First-principles data

1. C5H5Br2N [Pca2_1], at p = 4.5 GPa: DD-RSH-CAM calculated Eg 4.36 eV
2. SnMo2S8 [P-3m1]: LDA density of states within about 0.4 eV of the Fermi energy 0.518 states/eV per atom
3. Fe5Co2Ni [Cmm2], -2% [100] uniaxial strain: PBEsol atomic volume 10.8 Å3/atom
4. AgSnBi [P-43m]: BLYP density of states within about 0.4 eV of the Fermi energy 0.608 states/eV per atom
5. GeH2ClI [Pna2_1], at p = 4 GPa: HSE06+D3 longest I–neighbour distance in the first coordination sphere 2.516 angstrom, change in cell volume -28.27 %
6. Na2AgTlF6 [R3], -1% equibiaxial strain in (11-20): B3LYP calculated smallest valence-to-conduction band gap at the same k-point 3.128 eV
7. TiBi2ScO6 [R3]: PBEsol bulk elastic modulus 127 GPa
8. Ni5Ge [Cmme], FM state: PBEsol atomic volume 10.7 Å3/atom
9. C22H14N2O2S [C2/c], -0.8% equibiaxial strain in (100): rVV10 calculated smallest valence-to-conduction band gap at the same k-point 1.606 eV
10. La2NiS4 [Fmmm]: PBEsol+DMFT calculated Eg 0.00 eV
11. bilayer strontium ruthenate [I4/mmm], (001) plane strained biaxially by -2.4%, remaining dimensions unchanged: PBEsol net magnetization 0.13 μB per atom
12. PbGe9 [I-4m2], (100) plane strained biaxially by +1%, remaining dimensions unchanged: GFN1-xTB (tight binding) density of states within about 0.2 eV of the Fermi energy 0.080 states/eV per atom, strain energy per atom 2.293 meV atom⁻¹, average in-plane stress (σxx + σyy)/2 (tensile > 0) 1.397 GPa
13. UBi2O6 [P-3m1], +1% equibiaxial strain in (0001): PBEsol strain energy per atom 2.047 meV atom⁻¹, average in-plane stress (σxx + σyy)/2 (tensile > 0) 2.398 GPa
14. Al5P2As2Sb [R3m]: rSCAN calculated smallest valence-to-conduction band gap at the same k-point 1.136 eV
15. TaW3S7Te [P3m1]: HSE06+D3(BJ) density of states within about 0.4 eV of the Fermi energy 0.169 states/eV per atom
16. Nb16AgAu [C2/m]: PET-MAD-S 1.6 (machine-learned potential) softest optical mode frequency at q = 0 (negative if unstable) 54.57 cm-1
17. HfWN2 [P-6], -0.8% equibiaxial strain in (10-10): PBEsol density of states within about 0.4 eV of the Fermi energy 0.157 states/eV per atom, strain energy per atom 2.857 meV atom⁻¹, average in-plane stress (σxx + σyy)/2 (tensile > 0) -4.960 GPa
18. CuAsSe4 [I4_1md]: PET-OMAD-S (machine-learned potential) E − E(C2/m) 206.9 meV atom⁻¹
19. Mo3VS2Se6 [Pm]: mBEEF density of states within about 0.4 eV of the Fermi energy 0.278 states/eV per atom
20. Pb7Se3Te4 [R-3m], R-3m order with 43% unlike pairs: PBEsol energy relative to the R3m ordering -0.559 meV atom⁻¹
21. MgLa2CoC [P4/mmm], at p = 4 GPa: PBEsol+DMFT largest long-lived d-shell local moment in the paramagnetic state 0.183 μB, largest instantaneous d-shell magnetic moment 1.512 μB, ratio of the quasiparticle effective mass to the band mass 1.173
22. MnFe3In4 [P4/mmm]: SOGGA11 atomic volume 17.9 Å3/atom
23. Ag2CuAl4 [R3m], -2% biaxial strain in the (0001) plane: TASK (remark: doubtful) density of states within about 0.2 eV of the Fermi energy 0.244 states/eV per atom
24. wurtzite-stannite copper zinc silicon selenide, at p = 1 GPa: PBEsol calculated Eg 0.54 eV; vs experiment: Cu2ZnSiSe4 (wurtz-stannite, Pmn21) at ambient pressure: band gap 2.2 eV (300 K, indirect)
25. Pb2CuReO6 [Fm-3m]: AM05 net magnetization 0.04 μB per atom
26. Ti3Co2Al3 [P-62m]: r2SCAN bulk elastic modulus 149 GPa
27. YSc2GaN4 [Pmmm]: PET-OMat-S (machine-learned potential) bulk elastic modulus 178 GPa
28. AuGaS2 [P42/m], on the lattice of AuAlS2: PET-OMat-S (machine-learned potential) shear modulus (VRH average) 6.07 GPa, Young's modulus (Voigt–Reuss–Hill average) 15.08 GPa, stiffness matrix element C11 16.32 GPa, stiffness matrix element C12 -2.51 GPa, stiffness matrix element C13 7.75 GPa, stiffness matrix element C33 54.04 GPa
29. Mo3Cd [Pm-3n]: MS-B86bl atomic volume 16.2 Å3/atom
30. YGaCO [R-3m]: r2SCAN E_form -1.58 eV atom⁻¹
31. GaAlSTeSe [P1], ordered P1 structure with 71% unlike-atom pairs: PET-OMAD-S (machine-learned potential) atomic volume 25.7 Å3/atom
32. C2Cl2FNS [P212121], +3.6% biaxial strain in the (001) plane: r2SCAN+D3(BJ) strain energy per atom 1.744 meV atom⁻¹, average in-plane stress (σxx + σyy)/2 (tensile > 0) 0.380 GPa